Simulation summary

[DD-r2SCANH] Pb4Hf2Ti2SeO11 (P1), far pair: calculated widest gap in the density of states around EF = 4.454 eV, calculated HOMO-LUMO gap = 4.454 eV
[GGA-PBEsol] Hf2TiWNi2Si6 (Cm): mean atomic volume = 14.5 Å³ per atom
[HSE] MoSiTa(010) (Ima2), 6.0 Å slab: DOS near EF (about ±0.2 eV) = 0.450 states/eV per atom
[r2SCAN+rVV10] Cu2Ga2Se3Te (C2): calculated widest gap in the density of states around EF = 0.601 eV, calculated HOMO-LUMO gap = 0.601 eV